Calculated properties

1. Ruddlesden-Popper dibarium stannate: PBEsol frequency of the lowest Γ-point optical mode (negative values denote imaginary frequencies) 89.98 1/cm, ⟨ε∞⟩ 4.388, long-wavelength refractive index n∞ averaged over polarisation directions 2.095, birefringence Δn (ne − no) 0.031
2. lithium cadmium chloride (Li6CdCl8) (space group Fm-3m): SevenNet-0 (machine-learned potential) frequency of the lowest Γ-point optical mode (negative values denote imaginary frequencies) 76.87 1/cm
3. GaPSe3 (space group R-3): LDA frequency of the lowest Γ-point optical mode (negative values denote imaginary frequencies) -47.47 1/cm
4. InBi (indium monobismuthide) (space group P4/nmm), uniaxial strain ∥ [001]: +2.4%: PBE frequency of the lowest Γ-point optical mode (negative values denote imaginary frequencies) 41.05 1/cm
5. MgCdPI (space group P3m1): PET-OMAD-S+D3(BJ) (machine-learned potential) frequency of the lowest Γ-point optical mode (negative values denote imaginary frequencies) 31.32 1/cm
6. Al2GeO5 (space group Pnma): MACE-MPA-0+D3(BJ) (machine-learned potential) frequency of the lowest Γ-point optical mode (negative values denote imaginary frequencies) 79.22 1/cm
7. 2H-indium monoarsenide: PET-OMat-S (machine-learned potential) frequency of the lowest Γ-point optical mode (negative values denote imaginary frequencies) 40.37 1/cm
8. rock salt magnesium monosulfide, (001)-plane biaxial strain: +2%: LDA frequency of the lowest Γ-point optical mode (negative values denote imaginary frequencies) 206.4 1/cm, ⟨ε∞⟩ 5.508, long-wavelength refractive index n∞ averaged over polarisation directions 2.347, birefringence Δn (ne − no) -0.018; vs lab value: unstrained MgS (B1, Fm-3m): refractive index = 2.271 (at 589 nm); unstrained MgS (rock-salt, Fm-3m): electronic permittivity = 5.11